Computed values

We ran r²SCAN on the Nb6IrGa(321) surface in #200 and found that its specific surface energy is 2.57 J m-2.
We ran r2SCAN+rVV10 on the (11-23) surface of Mg4HgS5 in R3m and found that its specific surface energy is 0.77 J m-2.
We ran r²SCAN on the HfZr2N(131) surface in #20 and found that its specific surface energy is 2.00 J m-2.
When the (010) surface of BaZn2O3 in Immm is calculated with r2SCAN+rVV10, the specific surface energy is 1.02 J m-2.
When the LiAg23S8F8(010) surface in #1 is calculated with r²SCAN (remark: perhaps lowered by a distortion), the specific surface energy is 0.40 J m-2.
When the (21-2) surface of LiBaBS3 in P21/c is calculated with r²SCAN, the specific surface energy is 0.35 J m-2.
We ran GGA-PBEsol on the (110) surface of MgRu2Sb in Fm-3m and found that its specific surface energy is 1.79 J m-2.
When the PdRh2Nb4Se12(40-3) surface in #12 is calculated with r2SCAN+rVV10, the specific surface energy is 0.28 J m-2.
We ran r2SCAN+rVV10 on the Ti5CuSb3(10-10) surface in #193 and found that its specific surface energy is 1.48 J m-2.
When the (10-10) surface of AlSbO3 in R3m is calculated with LDA, the specific surface energy is 1.20 J m-2.
When the Zr2Sb(116) surface in #139 is calculated with r²SCAN, the specific surface energy is 1.47 J m-2.
We ran r²SCAN on the CaSn3O4(10-13) surface in #190 (remark: perhaps lowered by a distortion) and found that its specific surface energy is 0.41 J m-2.
We ran r²SCAN on the (130) surface of Zr3ZnGa3 in Cmcm and found that its specific surface energy is 1.71 J m-2.
When the CuAu-type In0.5Ga0.5As(110) surface is calculated with r2SCAN+rVV10, the specific surface energy is 0.91 J m-2.
We ran r²SCAN on the (10-11) surface of Ca4Al15 in R-3m and found that its specific surface energy is 0.72 J m-2.
We ran r²SCAN on the YAlGeO5(130) surface in #55 and found that its specific surface energy is 1.57 J m-2.
We ran r2SCAN+rVV10 on the RaTaO2N(211) surface in #123 and found that its specific surface energy is 1.19 J m-2.
When the (110) surface of TiSiO4 in Cmmm is calculated with r²SCAN, the specific surface energy is 0.82 J m-2.
We ran r2SCAN+rVV10 on the TmAgSn(10-12) surface in #186 and found that its specific surface energy is 1.37 J m-2.
When the wurtzite-derived beta-CuGaO2(100) surface is calculated with r²SCAN, the specific surface energy is 0.82 J m-2.
We ran r²SCAN on the ScAu(110) surface in #221 and found that its specific surface energy is 1.22 J m-2.
When the (110) surface of MoSi2-type Au2Al in I4/mmm is calculated with r²SCAN, the specific surface energy is 0.77 J m-2.
When the Co3Si(0001) surface in #194 is calculated with r²SCAN, the specific surface energy is 1.72 J m-2.
We ran r²SCAN on the Li4Pd3Ga(321) surface in #229 and found that its specific surface energy is 0.96 J m-2.